DFT results

With PBEsol+SOC, we obtain for AmO2 (Fm-3m) a largest spin moment on one atom of 4.848 μB and a largest orbital moment on one atom, in size of 1.613 μB.
Calculations on Ca2MnBiO6(010) surface (C2/m, No. 12) (slab thickness = 5.6 Å) with HSE06 (remark: not the ground state) yield a largest spin moment on one atom of 1.956 μB.
With PBEsol, we obtain for lead diselenide (Pnnm, No. 58) a computed widest gap near the Fermi level of 0.264 eV and a computed gap between filled and empty levels of 0.264 eV.
With HSE06, we obtain for a neutral V_Sc center in ScNi2Si (P63/mmc, No. 194) (32-site supercell, all Δμ = 0 relative to the elemental phases) (remark: doubtful: it includes the strain energy of another functional's geometry) a defect formation energy of 4.54 eV.
With r2SCAN+D3(BJ), we obtain for a Zn_Ga center (site 4 of 4) in Ga4SeS3 (P-6m2, No. 187) (substitution level 1/24) (remark: doubtful) a net spin moment of the cell of 0.125 μB and a largest spin moment on one atom of 0.017 μB.
With r2SCAN, we obtain for a Zn_In center in TaRu2In (P4/mmm, No. 123) (substitution level 1/8) a substitution energy of -0.28 eV.
With LDA, we obtain for a (10-10) thin film of Sr2Cu3Al6 (thickness t ≈ 13 Å (ordered-cell indices), Au substitution at the outermost Cu sites) a density of states within about 0.2 eV of the Fermi level of 0.416 states/eV per atom.
Calculations on Fe6GeGa (P-6m2, No. 187) with r2SCAN yield a net moment of 1.79 μB per atom.
With rev-vdW-DF2, we obtain for Sr2Pd3ZnSi4 (P-4m2) a density of states within about 0.4 eV of the Fermi level of 0.415 states/eV per atom.
Calculations on a Sn_Ag center (site 1 of 2) in Ag3PSe4 (Pmn21, No. 31) (dopant: Sn, 16.7%) with r2SCAN yield a computed widest gap near the Fermi level of 0.756 eV and a computed gap between filled and empty levels of 0.000 eV.
Calculations on V8Ru(101) surface (I4/mmm, No. 139) (slab thickness = 5.6 Å) with r2SCAN+SOC (remark: doubtful: it includes the strain energy of another functional's geometry) yield a surface energy of 3.07 J/m².
With HSE06, we obtain for Br substituting for I in Rb2N3I (P4/mbm) (1 in 8) a computed widest gap near the Fermi level of 5.141 eV and a computed gap between filled and empty levels of 5.141 eV.